Simulation summary

Crystal  Space group  Case  Method  Result
SrZrP2O8  P-3  -  HISS+SOC  bulk elastic modulus 76 GPa
PbSi4C  Imm2  -1.2% uniaxial strain along [010]  r²SCAN  lowest optical phonon frequency at Γ (imaginary shown as negative) 74.57 cm^-1